cubic lead titanate (space group #221), initial space group: Pm-3m
functional: SCAN
energy relative to the P4mm structure: 28.65 meV/atom